First-principles data

beta-Ga₂O₃ [C2/m, no. 12], Li substitutional on Ga (Li_{Ga}), defect charge +1, S = 3/2, Ga position (4 × O, d_avg = 1.84 Å), ~Cs point symmetry
functional: PBEsol on HSE06 geometries
remark: the ground state is unsure
net spin on all the Ga atoms: -0.05 electrons
net spin on all the Li atoms: -0.01 electrons
net spin on all the O atoms: 3.06 electrons